1. HfZrO₄ (Pc, monoclinic), Ag incorporated on the Hf sublattice, polar orthorhombic phase, Hf and Zr in alternate (001) planes, charge 0, spin 1/2, about C1 symmetry, nucleus: Ag with 5 O at 1.99 to 2.53 Å, part of the defect, 2.53 Å from the atom with the most spin: PBEsol on HSE06 geometries (remark: transition-metal guests' couplings missed their lab check; the orbital term is left out, and may be large) isotropic component of the silver-107 hyperfine tensor 2.58 MHz, ¹⁰⁷Ag dipolar hyperfine coupling T (A∥ = a_iso + 2T) -5.37 MHz